PBEsol on HSE06 geometries predicts that a complex of In-site Ga and an interstitial F atom in cubic In₂O₃ (charge 0, spin 1/2, on the In site with 6 O at a mean 2.18 Å, about C1 symmetry, nucleus: In with 6 O at 2.13 to 2.24 Å, 3.47 Å from the atom with the most spin) (remark: the isotropic part lacks core polarization) has an indium-115 isotropic HFC constant of -25.1 MHz and a ¹¹⁵In dipolar hyperfine coupling T (A∥ = A_iso + 2T) of -0.71 MHz.
r2SCAN on HSE06 geometries gives a complex of In-site Sn and a P vacancy in zinc blende InP (charge +1, spin 1/2, about Cs symmetry, nucleus: In with 4 P at 2.55 to 2.57 Å, 7.27 Å from the atom with the most spin, mean of 2 alike) (remark: this charge is never the stable one; the isotropic part lacks core polarization; in a test radical the isotropic part was over 25% off the all-electron value) an indium-115 isotropic HFC constant of 89.7 MHz and a ¹¹⁵In dipolar hyperfine coupling T (A∥ = A_iso + 2T) of 4.86 MHz.